Calculated properties

We ran HSEsol on trigonal AgMgCl$_3$ (space group P$\bar{3}$1m, #162) (+2.4% biaxial strain in the (11-20) plane) and found that its theoretical band-gap energy is 4.41 eV.

When tetragonal YBaNO (space group P4/mmm, #123) is calculated with r²SCAN, the theoretical lowest direct bandgap is 0.338 eV.

When NiAs-type titanium arsenide (at 8 GPa) is calculated with r²SCAN, the resistivity–mean free path product in the basal plane is 16.37 10⁻¹⁶ Ω m² and the ρλ figure of merit for c-axis transport is 8.802 10⁻¹⁶ Ω m².

We ran r²SCAN on Hg6SSeTe4 (space group P3m1) and found that its volume per atom is 32.9 Å3/atom.